Task: estimate the r2SCAN+rVV10 result for the (100) facet of antiperovskite Sr3SnO (outermost layer SrSn, subsurface Sr2O).
Answer: E_vac − EF 3.33 eV

Q: What does r²SCAN give for the (100) surface of Sc3Ru2Sn (P4/mmm) (ending in half a plane of Sc over Ru2Sn)?
A: The E_vac − EF is 3.30 eV.

Task: estimate the r²SCAN result for the (11-21) facet of hexagonal ErAgPb (P-62m) (outermost layer half a plane of AgPb, subsurface Er).
Answer: E_vac − EF 3.67 eV

Task: estimate the r²SCAN result for the (101) facet of orthorhombic Hf3Pd4P3 (Pnma) (outermost layer Pd (out of HfPd2), subsurface P, Hf, Pd, Pd, Pd and Hf).
Answer: E_vac − EF 4.40 eV

Q: What does r²SCAN give for the (001) surface of Nb2RuB2 (P4/mnc) (ending in Ru over 4 B)?
A: The E_vac − EF is 4.93 eV.

Q: What does r²SCAN give for the (100) surface of BaLaSi2 (Cmcm) (ending in BaLaSi2 over BaLaSi2)?
A: The E_vac − EF is 3.05 eV.

Task: estimate the r²SCAN result for the (010) surface of Co5Al3 (Cmmm) (ending in Co3Al over Co2Al2).
Answer: E_vac − EF 4.89 eV

Task: estimate the r²SCAN result for the (101) facet of tetragonal Hf2Co2Ir2GaAl (P-4m2) (outermost layer 2 Hf, subsurface 2 Ir).
Answer: E_vac − EF 2.97 eV

Task: estimate the r²SCAN result for the (20-1) facet of monoclinic Eu2Os3B5 (C2) (outermost layer B, subsurface Eu).
Answer: E_vac − EF 2.95 eV

Task: estimate the r²SCAN result for the (110) facet of orthorhombic TiRuSi (Ima2) (outermost layer Ru, subsurface Si).
Answer: E_vac − EF 4.45 eV

Q: What does r²SCAN give for the (001) facet of tetragonal Ti2Bi (I4/mmm) (outermost layer Bi, subsurface Ti)?
A: The E_vac − EF is 3.67 eV.

Task: estimate the r²SCAN result for the (001) facet of orthorhombic Ca2PdPtSn4 (Amm2) (outermost layer Ca, subsurface 2 Sn and Pd).
Answer: E_vac − EF 3.09 eV

Q: What does r²SCAN give for the (001) facet of monoclinic Sr3CaIr2O9 (P21/c) (outermost layer O, subsurface O and Sr2Ca2)?
A: The E_vac − EF is 2.80 eV.

Q: What does r²SCAN give for the (0001) facet of hexagonal Zr6CuAs2 (P-62m) (outermost layer Zr3Cu, subsurface Zr3As2)?
A: The E_vac − EF is 3.44 eV.

Q: What does r²SCAN give for the (100) facet of orthorhombic Sc3Ni4Ge4 (Immm) (outermost layer Sc3Ni4Ge4, subsurface Sc3Ni4Ge4)?
A: The E_vac − EF is 4.31 eV.

Q: What does r²SCAN give for the (011) facet of orthorhombic WMoNiB2 (Imm2) (outermost layer Ni, subsurface WB)?
A: The E_vac − EF is 4.72 eV.